AM05 run on Li3Tl (Fm-3m, no. 225) finished: density of states within about 0.4 eV of the Fermi level = 0.393 states/eV per atom
rev-vdW-DF2 run on Pt2CuAl (P4/mmm, no. 123), gallium-on-copper substitution (Ga_Cu), 1 in 8 finished: density of states within about 0.4 eV of the Fermi level = 0.217 states/eV per atom
DFT (PBEsol) run on GaAlNP (P3m1), (11-20) surface, 3.5 Å film finished: computed band gap = 2.5 eV
r2SCAN meta-GGA run on TiNbSi (P-62m) finished: density of states within about 0.2 eV of the Fermi level = 0.751 states/eV per atom